Calculated properties

| Formula | Symmetry | System | Functional | Result |
|---|---|---|---|---|
| ZrPtIn | F$\bar{4}$3m | (110)-oriented surface, 11.2 Å thick | r2SCAN | density of states within about 0.2 eV of the Fermi level 1.052 states/eV per atom |
| WSiC$_2$ | R3m | (11$\bar{2}$0)-oriented surface, 4.6 Å thick | LDA | density of states within about 0.2 eV of the Fermi level 0.452 states/eV per atom |
| Sr$_2$Pd$_2$Ga | Immm | (100)-oriented surface, 8.6 Å thick | PBEsol | density of states within about 0.2 eV of the Fermi level 0.671 states/eV per atom |
| Pd8SnSb2 | C2/m | (100) surface, 13.8 Å film | r2SCAN | density of states within about 0.2 eV of the Fermi level 0.407 states/eV per atom |
| Ti2NbIn | P4/mmm | (110) surface, 9.4 Å film | r2SCAN+SOC | density of states within about 0.2 eV of the Fermi level 1.264 states/eV per atom |
| Hf3PTe3 | P21/m | (010) surface, 9.6 Å film | r2SCAN+SOC | density of states within about 0.2 eV of the Fermi level 0.407 states/eV per atom |
| Pt$_4$Cu$_5$ | I4/mmm | (001)-oriented surface, 3.8 Å thick | GAM | density of states within about 0.2 eV of the Fermi level 0.831 states/eV per atom |
| BaCuGa$_2$ | Cmcm | (001)-oriented surface, 7.1 Å thick | PBEsol | density of states within about 0.2 eV of the Fermi level 0.759 states/eV per atom |
| Sc$_3$Zn$_4$Al$_2$ | C2/m | - | PBEsol | density of states within about 0.2 eV of the Fermi level 0.690 states/eV per atom; shear modulus (Hill average) 61.65 GPa; Young's modulus (Hill average) 149.7 GPa; Poisson's ratio (Hill average) 0.214; longitudinal speed of sound in a polycrystal 5.915 km/s; transverse speed of sound in a polycrystal 3.569 km/s |
| IrCo$_2$Pt | R$\bar{3}$m | (11$\bar{2}$0)-oriented surface, 7.9 Å thick | PBEsol | density of states within about 0.2 eV of the Fermi level 1.517 states/eV per atom; spin polarisation near the Fermi level -28.26 %; largest spin moment on one atom 1.937 μB |
| LaPdAg$_2$In$_4$ | R$\bar{3}$m | - | vdW-DF3-opt1 | density of states within about 0.2 eV of the Fermi level 0.442 states/eV per atom |
| SrRuSi$_2$ | P2$_1$/m | - | r2SCAN | density of states within about 0.2 eV of the Fermi level 0.399 states/eV per atom |
| Sr2Pd2Ag | P4/mbm | (100) surface, 14.8 Å film | WC | density of states within about 0.2 eV of the Fermi level 0.385 states/eV per atom |
| MgRh$_2$Zn$_2$ | - | slab cut parallel to the (100) plane, roughly 14 angstroms thick, using the ordered phase's crystallographic axes, outermost zinc atoms replaced by cadmium | vdW-DF3-opt1 | density of states within about 0.2 eV of the Fermi level 0.472 states/eV per atom |
| VNi$_2$Ge | - | slab cut parallel to the (010) plane, roughly 8 angstroms thick, using the ordered phase's crystallographic axes, outermost nickel atoms replaced by cobalt | LDA (VWN) | density of states within about 0.2 eV of the Fermi level 0.993 states/eV per atom |
| MgY$_2$Au | P4/mmm | (110)-oriented surface, 12.9 Å thick | HSE06 | density of states within about 0.2 eV of the Fermi level 0.723 states/eV per atom |